Computed values

formula & space group & case & functional & result \\
\hline
Tl$_{2}$O$_{6}$BrCl & #160 & - & HSE06 hybrid DFT & elastic constant C$_{33}$ 9.95 GPa; elastic constant C$_{44}$ 6.73 GPa; Poisson's ratio (Voigt–Reuss–Hill average) 0.271; longitudinal sound velocity v$_{l}$ (polycrystalline) 2.012 km s⁻¹; speed of sound (shear waves, polycrystal) 1.128 km s⁻¹; Debye temperature (elastic) 139.3 K \\
Cd2Mg2SeTe3 & P3m1 & - & GGA-PBEsol & elastic constant C$_{33}$ 63.95 GPa; elastic constant C$_{44}$ 10.65 GPa; Poisson's ratio (Voigt–Reuss–Hill average) 0.357; longitudinal sound velocity v$_{l}$ (polycrystalline) 3.471 km s⁻¹; speed of sound (shear waves, polycrystal) 1.637 km s⁻¹; Debye temperature (elastic) 172.7 K \\
Hf$_{2}$TiS$_{2}$Se$_{4}$ & #156 & pressure: 0.5 GPa & r²SCAN+rVV10 & elastic constant C$_{33}$ 45.63 GPa; elastic constant C$_{44}$ 13.50 GPa; Poisson's ratio (Voigt–Reuss–Hill average) 0.223 \\
AlInB$_{2}$N$_{4}$ & #121 & - & GGA-PBEsol & elastic constant C$_{33}$ 454.7 GPa; elastic constant C$_{44}$ 158.5 GPa; Poisson's ratio (Voigt–Reuss–Hill average) 0.254; Vickers hardness H$_{V}$ from an empirical formula 21.43 GPa; longitudinal sound velocity v$_{l}$ (polycrystalline) 9.207 km s⁻¹; speed of sound (shear waves, polycrystal) 5.286 km s⁻¹ \\
Ag$_{6}$TaSb & #123 & - & GGA-PBEsol & elastic constant C$_{33}$ 119.2 GPa; elastic constant C$_{44}$ 41.24 GPa; Poisson's ratio (Voigt–Reuss–Hill average) 0.406; longitudinal sound velocity v$_{l}$ (polycrystalline) 3.662 km s⁻¹; speed of sound (shear waves, polycrystal) 1.460 km s⁻¹; Debye temperature (elastic) 188.6 K \\
Ni2PdIn2 & P3m1 & - & r2SCAN meta-GGA & elastic constant C$_{33}$ 236.1 GPa; elastic constant C$_{44}$ 35.01 GPa; Poisson's ratio (Voigt–Reuss–Hill average) 0.354; longitudinal sound velocity v$_{l}$ (polycrystalline) 4.396 km s⁻¹; speed of sound (shear waves, polycrystal) 2.089 km s⁻¹; Debye temperature (elastic) 275.5 K \\
Sn$_{4}$Ir$_{2}$Mn & #166 & fixed MnIr$_{2}$Al$_{4}$ cell & GGA-PBEsol & elastic constant C$_{33}$ 553.2 GPa; elastic constant C$_{44}$ 85.77 GPa; Poisson's ratio (Voigt–Reuss–Hill average) 0.397; longitudinal sound velocity v$_{l}$ (polycrystalline) 5.962 km s⁻¹; speed of sound (shear waves, polycrystal) 2.469 km s⁻¹; Debye temperature (elastic) 339.7 K \\
PbAuTeF & #129 & - & GGA-PBEsol & elastic constant C$_{33}$ 70.51 GPa; elastic constant C$_{44}$ 25.83 GPa; Poisson's ratio (Voigt–Reuss–Hill average) 0.348; longitudinal sound velocity v$_{l}$ (polycrystalline) 2.994 km s⁻¹; speed of sound (shear waves, polycrystal) 1.445 km s⁻¹; Debye temperature (elastic) 173.8 K \\
PdCaP & #194 & - & GGA-PBEsol & elastic constant C$_{33}$ 99.35 GPa; elastic constant C$_{44}$ 32.90 GPa; Poisson's ratio (Voigt–Reuss–Hill average) 0.309; longitudinal sound velocity v$_{l}$ (polycrystalline) 5.279 km s⁻¹; speed of sound (shear waves, polycrystal) 2.776 km s⁻¹; Debye temperature (elastic) 343.6 K \\
RuMo$_{8}$ & #139 & - & r2SCAN meta-GGA & elastic constant C$_{33}$ 464.4 GPa; elastic constant C$_{44}$ 101.2 GPa; Poisson's ratio (Voigt–Reuss–Hill average) 0.315; longitudinal sound velocity v$_{l}$ (polycrystalline) 6.430 km s⁻¹; speed of sound (shear waves, polycrystal) 3.344 km s⁻¹; Debye temperature (elastic) 447.3 K \\
tin monophosphide (SnP) & #166 & - & rev-vdW-DF2 & elastic constant C$_{33}$ 49.59 GPa; elastic constant C$_{44}$ 10.99 GPa; Poisson's ratio (Voigt–Reuss–Hill average) 0.266 \\
Zr$_{6}$C & #162 & - & GGA-PBEsol & elastic constant C$_{33}$ 173.0 GPa; elastic constant C$_{44}$ 42.03 GPa; Poisson's ratio (Voigt–Reuss–Hill average) 0.305; longitudinal sound velocity v$_{l}$ (polycrystalline) 5.127 km s⁻¹; speed of sound (shear waves, polycrystal) 2.715 km s⁻¹; Debye temperature (elastic) 330.4 K \\
Rh$_{3}$W & #194 & - & GGA-PBEsol & elastic constant C$_{33}$ 584.3 GPa; elastic constant C$_{44}$ 140.0 GPa; Poisson's ratio (Voigt–Reuss–Hill average) 0.288; longitudinal sound velocity v$_{l}$ (polycrystalline) 6.008 km s⁻¹; speed of sound (shear waves, polycrystal) 3.280 km s⁻¹; Debye temperature (elastic) 453.4 K \\
H$_{2}$Zn$_{2}$O$_{3}$ & #164 & - & rev-vdW-DF2 & elastic constant C$_{33}$ 86.85 GPa; elastic constant C$_{44}$ 16.72 GPa; Poisson's ratio (Voigt–Reuss–Hill average) 0.311 \\
TaSiP & #129 & - & r2SCAN meta-GGA & elastic constant C$_{33}$ 439.7 GPa; elastic constant C$_{44}$ 90.53 GPa; Poisson's ratio (Voigt–Reuss–Hill average) 0.235; longitudinal sound velocity v$_{l}$ (polycrystalline) 6.260 km s⁻¹; speed of sound (shear waves, polycrystal) 3.684 km s⁻¹; Debye temperature (elastic) 491.8 K \\
Pd$_{6}$Ge$_{2}$Si & #189 & - & GGA-PBEsol & elastic constant C$_{33}$ 199.8 GPa; elastic constant C$_{44}$ 93.12 GPa; Poisson's ratio (Voigt–Reuss–Hill average) 0.366; longitudinal sound velocity v$_{l}$ (polycrystalline) 5.021 km s⁻¹; speed of sound (shear waves, polycrystal) 2.307 km s⁻¹; Debye temperature (elastic) 318.1 K \\
GaInSc$_{4}$C$_{2}$ & #166 & - & GGA-PBEsol & elastic constant C$_{33}$ 171.1 GPa; elastic constant C$_{44}$ 25.03 GPa; Poisson's ratio (Voigt–Reuss–Hill average) 0.348; longitudinal sound velocity v$_{l}$ (polycrystalline) 5.298 km s⁻¹; speed of sound (shear waves, polycrystal) 2.561 km s⁻¹; Debye temperature (elastic) 331.1 K \\
Ga$_{4}$P$_{3}$Bi & #121 & - & GGA-PBEsol & elastic constant C$_{33}$ 109.2 GPa; elastic constant C$_{44}$ 54.07 GPa; Poisson's ratio (Voigt–Reuss–Hill average) 0.246; longitudinal sound velocity v$_{l}$ (polycrystalline) 4.861 km s⁻¹; speed of sound (shear waves, polycrystal) 2.823 km s⁻¹; Debye temperature (elastic) 330.5 K \\
Al$_{2}$AgTe$_{4}$ & #111 & - & GGA-PBEsol & elastic constant C$_{33}$ 46.54 GPa; elastic constant C$_{44}$ 15.44 GPa; Poisson's ratio (Voigt–Reuss–Hill average) 0.340; longitudinal sound velocity v$_{l}$ (polycrystalline) 3.055 km s⁻¹; speed of sound (shear waves, polycrystal) 1.505 km s⁻¹; Debye temperature (elastic) 161.0 K \\
Ni$_{3}$Sr$_{2}$ & #164 & - & GGA-PBEsol & elastic constant C$_{33}$ 50.19 GPa; elastic constant C$_{44}$ 5.30 GPa; Poisson's ratio (Voigt–Reuss–Hill average) 0.295 \\
Zn$_{2}$Ni$_{4}$CoFeC$_{2}$ & #139 & - & GGA-PBEsol & elastic constant C$_{33}$ 492.5 GPa; elastic constant C$_{44}$ 91.64 GPa; Poisson's ratio (Voigt–Reuss–Hill average) 0.311; longitudinal sound velocity v$_{l}$ (polycrystalline) 6.670 km s⁻¹; speed of sound (shear waves, polycrystal) 3.492 km s⁻¹; Debye temperature (elastic) 536.6 K \\
SnAlTa$_{4}$ & #97 & - & HSE06 hybrid DFT & elastic constant C$_{33}$ 305.3 GPa; elastic constant C$_{44}$ 127.6 GPa; Poisson's ratio (Voigt–Reuss–Hill average) 0.304; longitudinal sound velocity v$_{l}$ (polycrystalline) 4.784 km s⁻¹; speed of sound (shear waves, polycrystal) 2.538 km s⁻¹; Debye temperature (elastic) 321.3 K \\
InPd$_{5}$La$_{4}$ & #123 & - & r2SCAN meta-GGA & elastic constant C$_{33}$ 127.8 GPa; elastic constant C$_{44}$ 11.69 GPa; Poisson's ratio (Voigt–Reuss–Hill average) 0.403; longitudinal sound velocity v$_{l}$ (polycrystalline) 3.416 km s⁻¹; speed of sound (shear waves, polycrystal) 1.379 km s⁻¹; Debye temperature (elastic) 162.9 K \\
Sn$_{2}$Al$_{2}$BaO$_{8}$ & #147 & - & r2SCAN meta-GGA & elastic constant C$_{33}$ 104.8 GPa; elastic constant C$_{44}$ 19.63 GPa; Poisson's ratio (Voigt–Reuss–Hill average) 0.358; longitudinal sound velocity v$_{l}$ (polycrystalline) 5.162 km s⁻¹; speed of sound (shear waves, polycrystal) 2.427 km s⁻¹; Debye temperature (elastic) 314.1 K \\